Computed values

BaTc2O8 (C2/m) by HSE06 -> calculated minimum direct band gap 4.72 eV, calculated band gap in the presence of spin-orbit coupling 4.58 eV
Ti<sub>3</sub>NbO<sub>8</sub> (#12) by HSE06 -> calculated minimum direct band gap 1.10 eV
Pb<sub>2</sub>ZnCoO<sub>6</sub> (#146) by HSE06 -> calculated minimum direct band gap 0.33 eV
Ca2AmNbO6 (Pc) by HSE06 -> calculated minimum direct band gap 3.25 eV
PrLuO<sub>3</sub> perovskite by HSE06 (remark: 4f levels left out) -> calculated minimum direct band gap 6.17 eV
RbAg<sub>2</sub>PS<sub>4</sub> (#121) by HSE06 -> calculated minimum direct band gap 2.90 eV, calculated band gap in the presence of spin-orbit coupling 2.29 eV
Rb<sub>2</sub>Zr<sub>3</sub>OF<sub>12</sub> (#166) by HSE06 -> calculated minimum direct band gap 7.55 eV, calculated band gap in the presence of spin-orbit coupling 7.54 eV
RbTeS<sub>3</sub> (#2) by HSE06 -> calculated minimum direct band gap 2.24 eV, calculated band gap in the presence of spin-orbit coupling 2.18 eV, calculated direct band gap with SOC 2.21 eV
spinel CdCr2O4 (Fd-3m) by HSE06 -> calculated minimum direct band gap 4.04 eV
Li<sub>4</sub>PbSnO<sub>6</sub> (#5) by r2SCAN -> calculated minimum direct band gap 2.91 eV, calculated band gap in the presence of spin-orbit coupling 2.74 eV
Bi<sub>2</sub>Se<sub>3</sub> (#12) by HSE06 -> calculated minimum direct band gap 0.88 eV, calculated band gap in the presence of spin-orbit coupling 0.57 eV, calculated direct band gap with SOC 0.61 eV [experimental value: Bi2Se3 (tetradymite, R-3m): band gap 0.27 eV (298 K)]
Cs3ThU3Se8 (R-3m) by HSE06 -> calculated minimum direct band gap 0.84 eV
Na<sub>2</sub>MgMn<sub>2</sub>O<sub>6</sub> (#12) by HSE06 -> calculated minimum direct band gap 4.00 eV
KTiCl<sub>4</sub> (#15) by HSE06 -> calculated minimum direct band gap 2.64 eV
Cs2MgH4 (I4/mmm) by HSE06 -> calculated minimum direct band gap 4.24 eV, calculated band gap in the presence of spin-orbit coupling 3.99 eV
ordered Cs<sub>1.5</sub>K<sub>0.5</sub>ZnSn (#6) by HSE06 -> calculated minimum direct band gap 0.88 eV, calculated band gap in the presence of spin-orbit coupling 0.89 eV, calculated direct band gap with SOC 0.89 eV
ordered CdGeAs<sub>0.5</sub>P<sub>1.5</sub> (#5) by GW (G₀W₀@r2SCAN) -> calculated minimum direct band gap 1.33 eV, quasiparticle weight at the valence band maximum 0.76, quasi-particle pole strength at the conduction band bottom 0.78, calculated band gap in the presence of spin-orbit coupling 1.32 eV, calculated direct band gap with SOC 1.32 eV
pyrochlore Nd<sub>2</sub>Pt<sub>2</sub>O<sub>7</sub> by HSE06 (remark: 4f levels left out) -> calculated minimum direct band gap 3.14 eV, calculated band gap in the presence of spin-orbit coupling 2.60 eV, calculated direct band gap with SOC 2.86 eV
Ce<sub>2</sub>HfTaN<sub>5</sub> (#36) by HSE06 -> calculated minimum direct band gap 0.78 eV
CsNaS (#129) by HSE06 -> calculated minimum direct band gap 3.73 eV, calculated band gap in the presence of spin-orbit coupling 3.57 eV
Rb<sub>2</sub>PdBi<sub>2</sub> (#63) by r2SCAN+rVV10 -> calculated minimum direct band gap 0.73 eV, calculated band gap in the presence of spin-orbit coupling 0.52 eV
CmSbO4 (P21/c) by HSE06 -> calculated minimum direct band gap 3.24 eV, calculated band gap in the presence of spin-orbit coupling 2.82 eV
Mg3PN (P4/mbm) by HSE06 -> calculated minimum direct band gap 2.28 eV, calculated band gap in the presence of spin-orbit coupling 2.27 eV
CaFe<sub>2</sub>O<sub>2</sub>(AsO<sub>4</sub>)<sub>2</sub> (#12) by HSE06 -> calculated minimum direct band gap 2.11 eV
Ba2MnTiSe6 (P-3m1) by HSE06 -> calculated minimum direct band gap 0.17 eV
AgSe2O5 (Pbcn) by HSE06 -> calculated minimum direct band gap 1.62 eV
Y<sub>6</sub>O<sub>5</sub>F<sub>8</sub> (#14) by HSE06 -> calculated minimum direct band gap 6.86 eV, calculated band gap in the presence of spin-orbit coupling 6.79 eV
hexagonal antiperovskite Ba<sub>3</sub>SbN (#194) by r2SCAN+rVV10 -> calculated minimum direct band gap 1.05 eV, calculated band gap in the presence of spin-orbit coupling 0.96 eV
La<sub>2</sub>CuIrO<sub>6</sub> (#12) by HSE06 -> calculated minimum direct band gap 1.60 eV
Nb<sub>2</sub>SeSBr<sub>2</sub> (#44) by HSE06 -> calculated minimum direct band gap 0.88 eV, calculated band gap in the presence of spin-orbit coupling 0.88 eV
Rb<sub>2</sub>Pb<sub>3</sub>O<sub>6</sub> (#12) by HSE06 -> calculated minimum direct band gap 2.26 eV, calculated band gap in the presence of spin-orbit coupling 1.98 eV, calculated direct band gap with SOC 2.27 eV
Fr2ThF7 (C2/c) by r2SCAN -> calculated minimum direct band gap 0.83 eV, calculated band gap in the presence of spin-orbit coupling 0.64 eV